{"compound": "Cu2SiTe3", "space_group": "Cc", "method": "r²SCAN", "total magnetic moment per atom [μB per atom]": 0.00}
{"compound": "K2PtBr4 (potassium bromoplatinite)", "space_group": "P4/mmm", "method": "r²SCAN", "total magnetic moment per atom [μB per atom]": 0.00}
{"compound": "Fe5Ir7", "space_group": "Cmmm", "method": "r²SCAN", "total magnetic moment per atom [μB per atom]": 0.18}
{"compound": "SiS2 (silicon(IV) sulfide)", "space_group": "P42/mnm", "method": "r²SCAN", "total magnetic moment per atom [μB per atom]": 0.00}
{"compound": "LaTiSbO6", "space_group": "P312", "method": "r²SCAN", "total magnetic moment per atom [μB per atom]": 0.00}
{"compound": "CsCl-type terbium monoantimonide", "method": "r²SCAN", "remark": "4f moments left out", "total magnetic moment per atom [μB per atom]": 0.00}
{"compound": "Pb(OH)I", "space_group": "Pnma", "method": "r²SCAN", "total magnetic moment per atom [μB per atom]": 0.00}
{"compound": "Ti4Ta3Ni", "space_group": "Im-3m", "method": "r²SCAN", "total magnetic moment per atom [μB per atom]": 0.00}